compound, symmetry, case, theory, remark, result
"TiO2 (anatase, 8 f.u.) with Ti partially replaced by 2 Sc and 2 Sb", -, "lowest arrangement found, stress-free, space group P2221, the ideal anatase cell's axes a ≤ b", r2SCAN+rVV10, this method missed its lab check, polar soft-mode frequency ωSM along a 292 1/cm; soft-mode frequency along the b axis 292 1/cm; soft-mode frequency along the c axis 194 1/cm; relative weight of the soft mode in the phonon part of the permittivity (E ∥ a) 0.21; fraction of the b-axis ionic permittivity due to the soft mode 0.21; soft-mode dielectric strength normalised to the sum over all polar phonons (E ∥ c) 0.10
"Mo (110), bare", -, "reaction MoO2Cl2 → MoO2Cl* + Cl* at a full inhibitor layer of chlorotrimethylsilane (bound by SiMe3Cl → SiC3H9* + Cl*; 2.0 per nm²), 1.54 nm² cell", rev-vdW-DF2//r2SCAN+rVV10, "not checked against measurements; the inhibitors move aside, over an unknown barrier", adsorbed-product state energy with respect to the isolated reactants -3.91 eV
hydrogenated amorphous silicon carbide (SiC:H) with 42% H (modelled as Si40C44H60), -, "one H2O molecule, at one cell's bottleneck, in a ring of 9 Si and 9 C atoms, centred 1.53 Å from the nearest atom of the undisturbed glass, closest contact H to H 1.79 Å", PBE0-D3(BJ) on r2SCAN+rVV10 geometries, not checked against measurements; the glass is a bond-switching model, energy barrier for permeation from the gas phase to the highest saddle point on the most favourable path through the glass 0.96 eV; energy barrier for diffusion along the easiest path through the glass (highest point minus lowest-energy site) 1.40 eV
cubic diamond (carbon), -, "O_C, charge -1, spin 1/2, about Cs symmetry, nucleus: C with 3 C at 1.47 to 1.49 Å, with the most spin", PBEsol on HSE06 geometries, -, isotropic ¹³C hyperfine coupling constant 107 MHz; ¹³C anisotropic hyperfine parameter b (A∥ = a + 2b) 46.3 MHz; spin density integrated over the atom's Voronoi cell 0.388 electrons
Si(OEt)4 adsorbed on bare Ru(0001), -, "coverage 0.99 per nm², intact", r2SCAN+rVV10, -, net atoms-in-molecules (Bader) charge on the adsorbate -0.08 e; change in work function on adsorption (ΔΦ) -2.38 eV
amorphous InGaZnO4 of low density (5.53 g/cm³), -, "Ga atom (bonded to 4 O; 3.87 Å from the defect) at an O vacancy (charge +2; the missing O was bonded to 1 In and 2 Ga; nearest metals In at 2.3 Å, Ga at 2.5 Å, Zn at 2.9 Å, Ga at 3.1 Å and Ga at 3.5 Å)", r2SCAN, "not checked against measurements; a learned potential made the glass; without the cell's charged background, about 0.2 eV higher per unit of positive charge; with the core hole its sign may differ", initial-state Ga 1s core-level binding energy shift relative to the Ga average in the defect-free film 0.27 eV; initial-state gallium 1s core-electron binding energy minus that of the same atom without the defect 0.02 eV
"In-Ga-Zn oxide (amorphous, 1:3:2 metal atomic ratio)", -, "Zn atom (bonded to 4 O; 3.28 Å from the defect) at an O vacancy holding one H (charge +1; as H on metal; the missing O was bonded to 2 Ga and 1 Zn; nearest metals Ga at 1.7 Å, Zn at 1.9 Å, Ga at 2.1 Å, Ga at 2.9 Å and In at 3.5 Å)", r2SCAN, "not checked against measurements; a learned potential made the glass; without the cell's charged background, about 0.2 eV higher per unit of positive charge; with the core hole its sign may differ", initial-state Zn 1s core-level binding energy shift relative to the Zn average in the defect-free film 0.20 eV; initial-state zinc 1s core-electron binding energy minus that of the same atom without the defect -0.14 eV
amorphous HfO2 with 6.7 OH per nm², -, "reaction O-H* + HfCp2Me2 → O-Hf(C5H5)2Me* + CH4 (HfCp2Me2 = bis(cyclopentadienyl)dimethylhafnium) at a full inhibitor layer of acetylacetone (enol) (bound by Hacac + OH* → C5H7O2* + H2O; 3.3 per nm²), less one molecule per cell,, 1.19 nm² cell", rev-vdW-DF2//r2SCAN+rVV10, not checked against measurements; a higher saddle may lie on the way; a spectator ligand has slipped on or left its metal; an unconfirmed saddle; one patch of a glass that a learned potential made, "transition-state energy relative to the separated reactants 2.17 eV; activation energy from the adsorbed state 2.71 eV; inhibitor-induced shift in transition-state energy (inhibited minus uninhibited surface, each at its best site) 2.44 eV"
"Si(111), with one H on each top Si atom", -, "recoil ejection of H from the surface, kick along the outward normal to the H atom, which has 1 H-Si bond to the surface and is outermost, 1.15 nm² cell at 0 K, one trajectory after a recoil of 3.642 eV", r2SCAN molecular dynamics, -, "local moment μ_H (within atomic spheres, t = 2.16 fs) 0.00 μB; local moment μ_H (within atomic spheres, t = 5.06 fs) 0.00 μB; local moment μ_H (within atomic spheres, t = 9.53 fs) 0.32 μB; local moment μ_H (within atomic spheres, t = 14.91 fs) 0.36 μB"
hydrolytic cleavage of the silicon–carbon bond of the SiCN model compound Si(NH2)3-CH2SiH3 by H3O⁺ in aqueous acid, -, "3 further explicit waters, etchant at 1 mol/L, associative path", ωB97M-V/C-PCM//B3LYP-D4, this method missed its lab check, "Gibbs energy change ΔG for forming the prereaction complex from the separated reactants at 25 °C -31.8 kJ/mol; ΔG(separated reactants → TS1) for Si-O formation with 2 H transfers at 25 °C 25.2 kJ/mol; ΔG for forming the first intermediate, an adduct, from the separate reactants at 25 °C -87.1 kJ/mol; relative Gibbs energy of TS2 at 25 °C (forming Si–O bond, 2 H transfers, separated reactants = 0) -4.8 kJ/mol; free energy of intermediate 2 (an adduct) with respect to the isolated reactants at 25 °C -92.2 kJ/mol; Gibbs energy of the third transition state relative to the separated reactants (Si-C breaks and H transfer, 25 °C) 56.9 kJ/mol"
amorphous gallium-zinc oxide (1:5 Ga:Zn), -, "O atom (bonded to 2 Ga and 2 Zn; 3.46 Å from the defect) at an O vacancy (charge +2; the missing O was bonded to 1 Ga and 2 Zn; nearest metals Zn at 2.0 Å, Ga at 2.0 Å, Zn at 2.5 Å, Zn at 3.2 Å and Ga at 3.2 Å)", r2SCAN, "not checked against measurements; a learned potential made the glass; without the cell's charged background, about 0.2 eV higher per unit of positive charge; with the core hole its sign may differ", initial-state O 1s core-level binding energy shift relative to the O average in the defect-free film 0.60 eV; initial-state oxygen 1s core-electron binding energy minus that of the same atom without the defect 0.15 eV
gas-phase reaction Ga(OMe) → Ga + OMe, -, -, CCSD(T)//PBE0-D3(BJ), not checked against measurements, bond dissociation energy at 298 K (as an enthalpy) 398.1 kJ/mol
SrNi12B6, R-3m, r2SCAN structure, r2SCAN with spin–orbit coupling + Boltzmann transport with a constant relaxation time, the same calculation in r2SCAN missed its lab check on Hall coefficients for a constant mean free path, ordinary Hall coefficient R0 at 295 K in a weak field parallel to a (negative for electron-like carriers) -1.18 ×10⁻¹⁰ m³/C; ordinary Hall resistivity per unit field ρH/B at 295 K for weak B along c (negative for electron-like conduction) -0.260 ×10⁻¹⁰ m³/C; direction-averaged ordinary low-field Hall coefficient RH at 295 K (negative for electrons) -0.875 ×10⁻¹⁰ m³/C
wurtzite ZnO, P63mc, "interstitial N, charge +2, spin 1/2, about Cs symmetry, nucleus: N with 2 O at 1.33 to 1.36 Å and 1 Zn at 1.97 Å, part of the defect and with the most spin", DD-PBE0 on HSE06 geometries, this charge is never the stable one, ¹⁴N Fermi contact hyperfine constant 43.2 MHz; b(¹⁴N) in A∥ = a + 2b 40.9 MHz; ¹⁴N nuclear quadrupole coupling constant 5.07 MHz; spin density integrated over the atom's Voronoi cell 0.656 electrons
ligand-exchange pathway from Ir(CH2CHCH2)(CO)3 + Al(CH3)3 to Ir(CH3)(CO)3 + Al(CH2CHCH2)(CH3)2 in the gas phase, -, -, PBE0-D3(BJ)//ωB97X-D3(BJ), "not checked against measurements; part of the path wasn't followed, so the barrier may be higher; a lower saddle may exist", ΔH‡(298 K) relative to separated reactants on the singlet surface 48.7 kJ/mol
"GaN(10-10), with one NH2 on each top Ga and one H on each top N", -, "reaction N-H* + Hf(NMe2)4 → N-Hf(NMe2)3* + HNMe2 (first ligand exchange), 0.99 nm² cell", ωB97M-V//r2SCAN+rVV10, r2SCAN+rVV10 missed its lab check on barriers, "activation barrier relative to the adsorbed state 0.68 eV; transition-state energy relative to the separated reactants -0.61 eV; energy barrier of the reverse surface reaction, from adsorbed products 0.71 eV; overall activation energy, largest rise from any state to a later one, with desorption included 0.68 eV"
amorphous Al2O3 with 7.2 OH per nm², -, "reaction [C2H3O2]* + Mo(C6H6)2 → [C2H3O2]Mo(C6H6)* + C6H6 at a full inhibitor layer of acetic acid (bound by AcOH + OH* → C2H3O2* + H2O; 5.4 per nm²), 1.11 nm² cell, gas at 10 Pa", transition-state theory on rev-vdW-DF2//r2SCAN+rVV10, "not checked against measurements; a structure isn't fully relaxed; from a constrained structure, not a true saddle; one patch of a glass that a learned potential made; the reference layer relaxed to a lower form; the slab has a lower form; with estimated vibrations", "base-10 logarithm of the reactive sticking coefficient, 250 °C -13.7"
sinoite (disilicon dinitride oxide), -, Au_Si, r2SCAN with HSE06 band edges, -, lower end of the stable charge-state range -5 e
H-terminated 4H-SiC(0001) (one H per surface Si atom), -, "etch step (*C)3SiH + HF(g) → (*C)2SiHF + *CH (HF breaking the Si-C back bond), 0.98 nm² cell", transition-state theory on r2SCAN+rVV10, this method missed its lab check on barriers; on the hexagonally stacked one of this polytype's two terraces, "log10 reaction rate (s⁻¹ per free site, from gas, 1 Torr, 25 °C) -32.9; log10 reaction rate (s⁻¹ per free site, from gas, 1 Torr, 250 °C) -17.6; log10 reaction rate (s⁻¹ per free site, from gas, 1 Torr, 600 °C) -9.4; log10 of the rate constant in s⁻¹ for reaction from the adsorbed state at 25 °C -27.0"
α-quartz silica, -, "Ge_Si-O_i pair, charge -1, spin 1/2, about C1 symmetry, nucleus: Si with 5 O at 1.64 to 1.79 Å, 1.7 Å from the atom with the most spin", PBEsol on HSE06 geometries, the isotropic part lacks core polarization, isotropic hyperfine constant a(²⁹Si) 34.6 MHz; ²⁹Si anisotropic HFCC A_aniso (A∥ = A_iso + 2A_aniso) -1.11 MHz
amorphous In-Ga-Zn oxide (In:Ga:Zn = 2:1:1), -, "In atom (bonded to 6 O at 2.10 to 2.32 Å), defect-free, quenched sample 6", LAK on r2SCAN geometries, "such values missed their lab check, which had only other elements; a learned potential made the glass", ¹¹⁵In quadrupolar coupling constant C_Q 158 MHz
tetragonal rutile tin dioxide, -, "Sb_Sn-V_Sn pair, charge -3", r2SCAN, such values missed their lab check, "O 1s ΔBE (initial state, defective minus perfect crystal, 2-atom average at 1.4 Å from the defect center) -1.99 eV; oxygen 1s initial-state chemical shift in binding energy, referenced to the perfect lattice and averaged over the 2 atoms in the lower-valued of 2 distinct sets lying 2.6 Å from the centre of the defect -2.31 eV; average initial-state O 1s core-level shift (CLS, binding-energy scale) from pristine bulk for 2 atoms in the shell 2.6 Å from the defect center, higher in value of the shell's 2 environments -0.67 eV; O 1s ΔBE (initial state, defective minus perfect crystal, 2-atom average at 3.4 Å from the defect center) -0.53 eV; O 1s ΔBE (initial state, defective minus perfect crystal, 2-atom average at 3.6 Å from the defect center) -2.68 eV"
reaction in which HO2⁻ in water oxidizes the silicon–silicon bond of the Si model cluster SiH2(OH)-SiH2OH, -, "3 further explicit waters, etchant at 1 mol/L, multistep oxidation", ωB97M-V/SMD//B3LYP-D4, this method missed its lab check, "electronic energy of the entrance-channel complex relative to the separated-reactant asymptote -75.8 kJ/mol; electronic energy of transition state 1 (silicon–oxygen bond formation) referenced to the infinitely separated reactants -55.9 kJ/mol; electronic energy of the adduct intermediate relative to the separated reactants -73.7 kJ/mol; electronic energy of the second transition state relative to the separated reactants (Si-O forms, Si-Si breaks, O-O breaks and H transfer) -46.5 kJ/mol; electronic energy ΔE of the product complex referenced to the free reactants -658.0 kJ/mol"
AlClI* on Al-terminated Al3Ti(110), -, -, rev-vdW-DF2, this method missed its lab check, "formation energy relative to Al(s), HCl(g), HI(g) and H2(g) -3.52 eV"
hexagonal lanthana, #164, Pt_i, r2SCAN with HSE06 band edges, "a lower state may be missing; spin-orbit coupling matters here, and is left out; less sure for a partly filled d or f shell; r2SCAN misplaces the host's 4f levels; an unsure finite-size correction; the host's gap may be too narrow", transition level (+2/+4) above Ev 1.64 eV; transition level (+2/+4) below Ec 3.65 eV
gaseous CH2tBu⁻, -, anion of: neopentyl radical, ωB97M-V//ωB97X-D3(BJ), -, ground-state spin multiplicity (2S + 1) 1
titanium monosilicide, #62, "free-standing 1.25 nm thick (001) film, 20 atomic layers, both faces Si/Ti-terminated and cut 1.13 Å above the next Si/Ti layer", r2SCAN, not checked against measurements, excess energy with respect to bulk at 0 K 0.296 eV per atom; effective surface energy γ_eff at 0 K (excess energy per nominal area) 2.01 J m⁻²
gas-phase insertion reaction of SiF2 with ZrCl4 giving Zr(SiClF2)Cl3, -, -, ωB97X-D3(BJ), the bond is only partly broken in the product, Hirshfeld charge of the zirconium atom in the product 0.51 e; Hirshfeld charge of the silicon atom in the product 0.37 e
monoclinic zirconium dioxide, -, "C_O, charge -2, on the O site with 4 Zr at 2.15 to 2.27 Å, atom: C with 4 Zr at 2.12 to 2.17 Å and 3 O at 2.64 to 2.73 Å, part of the defect", PBEsol ΔSCF on r2SCAN geometries, "such values missed their lab check; less sure, as charge may have moved towards the hole", ΔEB(C 1s) relative to C_i (q = +4) -11.09 eV
the reaction Rh(cod)(Cp)* → Rh(cyclo[CH2CH2CHCHCH2CHCHCH])(Cp)* + H* on Rh(111) precovered with 1.3 (Cp) per nm², -, "1.57 nm² cell, cod: 1,5-cyclooctadiene", r2SCAN+rVV10//rev-vdW-DF2, the same calculation in rev-vdW-DF2 missed its lab check on clean surfaces' barriers; any barrier to entering the layer is left out; the slab's lower magnetic state isn't used, transition-state energy referenced to the vapour-phase reactant -0.80 eV
Ir(111)-(2×2) with 0.25 ML of O in fcc sites, -, "F atom (bonded to Ir of the surface; one of 2 alike) of reacted F2 (split into 2 × F (on Ir)), coverage 0.98 per nm²", PBEsol ΔSCF on r2SCAN+rVV10 geometries, not checked against measurements; other products may be lower, "F 1s binding energy shift relative to F bonded to F in gas-phase F2, after adding the work function of the adsorbate-free surface -9.11 eV"
Be-substituted polar orthorhombic HfO2 with Be on 3.12% of cation sites and 1.56% of the O sites vacant to compensate it, -, "stress-free, one quasi-random Hf31BeO63 cell", HSE06, not checked against measurements, lattice parameter a 5.247 Å; b-axis length 5.050 Å; c lattice parameter 5.053 Å